Simulation summary

## CoNi3N (space group Pm-3m)
r2SCAN results
largest atomic moment: 2.08 μB
magnetisation: 0.72 T
size of the spin polarisation at Fermi level: 69 %
lead of parallel spins over the best other order: 94 meV per magnetic atom

## TiSn5O12 (space group P2/c)
r²SCAN+rVV10 results
bulk modulus: 208 GPa

## CsPr3Ru6Ir2Si6As2 (space group P-4m2)
r2SCAN results
volume: 19 Å³/atom

## Ru2GaAlGe (space group I4mm)
r2SCAN results
shear modulus: 118 GPa
Young's modulus: 297 GPa